Compound & Symmetry & Case & Method & Remark & Result \\
\hline
rhombohedral PbZnF$_6$ & #148 & - & HSE & - & theoretical energy gap between occupied and unoccupied states 4.013 eV \\
monoclinic AuLaO$_3$ & #11 & neutral interstitial Cu atom, simulation box of 30 atoms & r2SCAN+D4 & - & net spin magnetic moment per cell 1 μ_B; max. atomic spin moment m$_s$ 0.429 μ_B \\
monoclinic V$_2$CaO$_6$ & #12 & Te atom occupying a vanadium lattice site, 25% Te doping & GGA-PBEsol & - & net spin magnetic moment per cell 1 μ_B; max. atomic spin moment m$_s$ 0.151 μ_B \\
(100)-oriented orthorhombic MnInF$_3$ surface & #40 & 4.1 Å thick film & BEEF-vdW & not the ground state & max. atomic spin moment m$_s$ 4.498 μ_B \\